Simulation summary

Crystal & System & Theory & Remark & Result \\
\hline
Ga vacancy near the HfO$_{2}$/GaN(0001) interface & interface 1 between Ga-polar GaN (0001) and HfO$_{2}$, 3.5 Å into the GaN, site with 4 N bonds, ε$_{F}$ at VBM of GaN, α-Ga reference & DFT-r2SCAN & one site in one model; not checked against measurements & formation energy of the defect with charge q = -1 7.61 eV; formation energy of the defect with charge q = -2 8.66 eV; formation energy of the defect with charge q = -3 10.18 eV \\
BOC(CH$_{3}$)(CHC(CH$_{3}$)(O)) adsorbate on Mo(111) & - & RPBE//rev-vdW-DF2 & the same calculation in rev-vdW-DF2 missed its lab check & ΔE$_{f}$ [BH$_{3}$(g)/H$_{2}$O(g)/CH$_{4}$(g)/H$_{2}$(g) reference] 3.84 eV \\